Within r²SCAN+DMFT at 600 K with a fixed double counting, Y3VPd12 in Im-3m (double counting: fixed, bands: r2scan, kelvin: 600) is found to have a magnetic-ion contribution to the states at the poorer edge of the DMFT gap (0 if there is no gap or a wide band sets it) of 0.00 %.